Formula	Space group	System	Theory	Remark	Result
Mo3NbSe8	Pmm2, #25	-	PBE+D3(BJ)	-	atomic volume 20 A^3/atom
Li8HfO6	R-3	+3% uniaxial strain along [0001]	MACE-MPA-0 (machine-learned potential)	-	strain energy 3.924 meV per atom; uniaxial stress (+ tensile, − compressive) 4.512 GPa
Hf2ScKO6	I-42m, #121	-	PBE0	-	calculated electronic band gap 5.7 eV
W2MoO9	Cmmm	-	SCAN	doubtful: it includes the strain energy of another functional's geometry	enthalpy of formation -2.2 eV per atom